{"formula": "KRbLa2Sn4O12", "sg": "I4/mmm", "xc": "vdW-DF", "remark": "doubtful: it includes the strain energy of another functional's geometry", "mixing enthalpy with respect to P4/mmm RbLaSn2O6 and P4/mmm KLaSn2O6 [meV/atom]": 0.372}